Computed values

formula; theory; remark; 200 °C forward rate constant per site at unit coverages, log10(k/s⁻¹); 300 °C forward rate constant per site at unit coverages, log10(k/s⁻¹); 400 °C forward rate constant per site at unit coverages, log10(k/s⁻¹); log10 of the reverse reaction rate per site in s⁻¹ at unit coverages and 300 °C
the reaction cyclo[CCCH2CHCCHCHCH]* + O* → cyclo[CCCHCHCCHCHCH]* + OH* on Rh(100); harmonic transition-state theory on rev-vdW-DF2; this method missed its lab check on barriers; 2.0; 3.8; 5.1; 4.6